First-principles data

Formula & Space group & System & Theory & Remark & Residual resistivity increase per at.% of defects, dilute limit [μΩ cm per at.%] \\
\hline
cubic NiSi$_2$ & Fm$\bar{3}$m, cubic & Cl at a vacancy of Si near Si on Ni's site & LAK + defect scattering theory & not checked against measurements; the real crystal may never be dilute in its defects & 39.7 \\